First-principles data

1. HfGeO$_4$ (hafnium germanate) in I$\bar{4}$m2, No. 119, (100) face, 5.8 Å thick layer: PET-MAD-S 1.6+D3(BJ) (machine-learned potential) surface energy σ 1.1 J/m^2
2. HgZnS$_2$ (11$\bar{2}$0) in P3m1, No. 156, 8.0 Å thick layer: DFT-PBE surface energy σ 0.2 J/m^2
3. wurtzite indium antimonide (10$\bar{1}$0), 12.1 Å thick layer: LAK (remark: doubtful: it includes the strain energy of another functional's geometry) surface energy σ 0.4 J/m^2
4. Mn2SiGe in P21, (100) surface, 9.1 Å film: PET-OMat-S (machine-learned potential) surface energy σ 1.4 J/m^2